compound & system & functional & remark & Bader partial charge on the reacting Ru atom in the transition-state structure [e] & Bader partial charge on the reacting C atom in the transition-state structure [e] & Bader partial charge on the reacting H atom in the transition-state structure [e] \\
\hline
bare Ru(0001) slab & reaction Si(nBu)(OH)3 → C4H11O3Si* + H* (by C-H scission; Si(nBu)(OH)3 = butyltrihydroxysilane), cell footprint 1.01 nm² & r2SCAN+rVV10 & crowded by its periodic images & 0.03 & -0.97 & -0.03 \\